With DFT (r2SCAN), we obtain for Cu<sub>3</sub>Al<sub>2</sub> (space group P-3m1, no. 164) a computed E<sub>g</sub> of 0.00 eV. Experiment gives Cu3Al2 (δ) a band gap of 0 eV (metallic, no gap). With DFT (r2SCAN), we obtain for the (211) surface plane of Al<sub>2</sub>MoO<sub>6</sub> (space group P4<sub>2</sub>/mnm, no. 136) a surface formation energy of 1.00 J/m2. With a learned potential, quasi-harmonic to first order, on a structure that the potential relaxed and DFT didn't, we obtain for MgP2N4 (space group R-3) a MLIP-predicted CLTE at T = 300 K, averaged over the three axes of 1.5 ×10⁻⁶ K⁻¹, a MLIP-predicted mean CLTE, 300 K to 1000 K of 3.1 ×10⁻⁶ K⁻¹, a thermodynamic Grüneisen parameter at 300 K computed with a machine-learned interatomic potential of 0.43, a constant-volume temperature derivative of pressure at 300 K from a machine-learned force field of 0.93 MPa/K, a linear thermal expansion coefficient along the a axis at 300 K from a machine-learning potential of 0.9 ×10⁻⁶ K⁻¹ and an α<sub>b</sub> (300 K, MLIP) of 0.9 ×10⁻⁶ K⁻¹. Calculations on D022 TaNi3 (space group I4/mmm) with DFT-PBEsol yield a 300 K resistivity of 8-nm-wide square nanowires calculated with spin-orbit interaction of 19.1 μΩ cm. Calculations on Cs<sub>3</sub>CuO<sub>3</sub> (space group P-1, no. 2) with r2SCAN+U yield a cell volume per atom of 22.8 Å^3/atom. Calculations on the (01-15) surface plane of LiGaGeSi<sub>4</sub>As<sub>2</sub> (space group R3m, no. 160) with r2SCAN+rVV10 yield a surface formation energy of 1.08 J/m2. Calculations on Ti2SnO6 (space group C2/c) with DFT (r2SCAN) yield a cell volume per atom of 11.1 Å^3/atom. Calculations on Cs<sub>2</sub>NaSbF<sub>6</sub> (space group Fm-3m, no. 225) with DFT (r2SCAN) yield a cell volume per atom of 18.7 Å^3/atom. Calculations on Ca<sub>2</sub>Tc<sub>6</sub>Zn<sub>7</sub> (space group P31m, no. 157) with DFT (r2SCAN) yield a bulk modulus B<sub>0</sub> of 88 GPa. With DFT (r2SCAN), we obtain for K<sub>2</sub>Na<sub>6</sub>PdGa (space group P4/nmm, no. 129) a mass per unit volume of 1.66 g/cm^3, a decomposition energy (negative if stable) of 36 meV/atom, a cohesive energy of 1.61 eV/atom and a Fermi-level density of states of 0.44 per eV per atom. Calculations on LuHfInN (space group P63mc) with DFT-PBEsol yield a bulk modulus B<sub>0</sub> of 128 GPa. Calculations on Ba<sub>2</sub>PI (space group R-3m, no. 166) (element: Ba) with r2SCAN+rVV10, harmonic yield a r2SCAN+vdW rms vibrational amplitude of Ba per Cartesian direction at 298 K of 0.114 Å. Calculations on Ba<sub>3</sub>TiO<sub>5</sub> (space group P4/ncc, no. 130) (temperature: 300) with Boltzmann equation in PET-MAD, on a structure that the potential relaxed and DFT didn't yield a proportion of lattice thermal conductivity due to interband phonon tunnelling at 300 K (Boltzmann transport, machine-learned interatomic potential) of 39.31 %, a 4-phonon scattering normalised by total scattering for heat-transporting modes at 300 K (phonon Boltzmann equation, MLFF) of 16.2 %, a phonon MFP at 50% of cumulative κ<sub>L</sub> at 300 K from the Boltzmann transport equation with an MLIP of 5.1 nm, a κ<sub>ph</sub>(300 K) along a from Boltzmann transport with a machine-learned force field of 1.28 W/(m·K), a κ<sub>L</sub> along b at 300 K (BTE, MLIP) of 1.28 W/(m·K) and a κ<sub>ph</sub> ∥ c (300 K, BTE, ML potential) of 1.36 W/(m·K). With G0W0@r2SCAN (with r2SCAN's spin-orbit coupling added), we obtain for strontium metaborate (space group Pccn, no. 56) a computed lowest direct energy gap at the G0W0 level including spin–orbit interaction of 8.67 eV and a computed difference between the direct and fundamental band gaps (G0W0+SOC) of 0.00 eV. Calculations on Nb<sub>2</sub>CH (space group P3m1, no. 156) with DFT (r2SCAN) yield a bulk modulus B<sub>0</sub> of 220 GPa. Calculations on 1:2 ordered perovskite barium zinc tantalum oxide with DFT (r2SCAN) yield a cell volume per atom of 13.7 Å^3/atom.